Computed values

r2SCAN+D3(BJ) predicts that tetragonal Ga$_{2}$NAs (space group P$\bar{4}$m2) has a calculated occupied-unoccupied gap of 0.000 eV.

RPBE gives Au substituting for Cd in CdHgSTe (space group Pmm2) (under +2% of biaxial strain in the (001) plane ({001} on the underlying tetragonal axes), 25% Au) a calculated occupied-unoccupied gap of 0.000 eV.

DFT-PBE predicts that neutral H at an interstitial site in tetragonal Hf$_{2}$ZrTiO$_{8}$ (space group I$\bar{4}$) (calculated in a cell of 24 atoms) has a calculated occupied-unoccupied gap of 0.000 eV.

PBE0@PBE predicts that C replacing N in willemite-II silicon nitride (on 1 of 16 sublattice sites) has a calculated occupied-unoccupied gap of 2.977 eV, a net spin magnetic moment per cell of 1 μ_B and a max. atomic spin moment m$_{s}$ of 0.222 μ_B.

DFT-HSE06 predicts that a neutral Ga vacancy in CoGa2O4 (space group Fd-3m) (28-atom cell) has a calculated occupied-unoccupied gap of 0.000 eV.

DFT (LDA) predicts that Cu replacing Mg in cubic magnesium silicide (Mg$_{2}$Si) (space group Fm$\bar{3}$m) (on 1 of 32 sublattice sites) has a calculated occupied-unoccupied gap of 0.000 eV.

PBE+rVV10L gives a neutral C vacancy (next to 1 Ga and 3 Nb) in GaNbC2 (space group P63mc) (32-atom cell) a calculated occupied-unoccupied gap of 0.000 eV.

DFT-PBEsol gives a neutral C monovacancy (next to 4 Ge) in trigonal ordered Ge$_{0.5}$Si$_{0.5}$C (space group P3m1) (calculated in a cell of 32 atoms) a calculated occupied-unoccupied gap of 0.000 eV.

DFT-PBEsol predicts that a neutral Ge vacancy in GeSi2 (space group C2/m) (36-atom cell) has a calculated occupied-unoccupied gap of 0.000 eV.

PBEsol+D3(BJ) predicts that Au replacing Hg (site 2 of 3) in trigonal MgCd$_{2}$Hg$_{3}$Te$_{6}$ (space group P3m1) (11.1% Au doping) has a calculated occupied-unoccupied gap of 0.000 eV.

DFT-r2SCAN gives Ga replacing Si in hexagonal tungsten disilicide (on 1 of 18 sublattice sites) a calculated occupied-unoccupied gap of 0.000 eV.

optB88-vdW predicts that In2Ga2AlSb5 (space group R3m) has a calculated occupied-unoccupied gap of 0.000 eV.

SCAN predicts that a neutral native N interstitial in monoclinic GeSi$_{2}$N$_{4}$ (space group Cc) (calculated in a cell of 28 atoms) has a calculated occupied-unoccupied gap of 1.258 eV.

DFT-PBE gives Rh replacing Ru (next to 3 Ge, 6 Ru and 4 Si) in monoclinic ordered RuGe$_{0.5}$Si$_{0.5}$ (space group P2$_{1}$) (on 1 of 16 sublattice sites) a calculated occupied-unoccupied gap of 0.000 eV.

PBE+D3(BJ) predicts that P replacing Se (next to 3 Sn) in trigonal ZrSn$_{3}$Se$_{8}$ (space group P$\bar{3}$m1) (on 1 of 24 sublattice sites) has a calculated occupied-unoccupied gap of 0.000 eV.

WC predicts that Br replacing Te in cubic palladium ditelluride (PdTe$_{2}$) (space group Pa$\bar{3}$) (6.25% Br doping) has a calculated occupied-unoccupied gap of 0.000 eV.